Simulation summary

Compound & Case & Theory & Remark & Transition level below conduction band (0/-2) [eV] \\
\hline
O interstitial in amorphous InGaZnO$_{4}$ (cooling rate 3 K/ps) & at a site where it rests at charge 0 as a peroxide ion, with O bonded to Ga at 1.98 Å, In at 2.39 Å, In at 2.48 Å, and O bonded to Zn at 2.09 Å, Zn at 2.12 Å, Ga at 2.13 Å & HSE06 (relaxed in HSE06) & a learned potential made the glass; not checked against measurements, and a related check on crystals missed; the RPA puts such levels lower in energy; one site in one model; includes a lasting rearrangement of the glass & 0.79 \\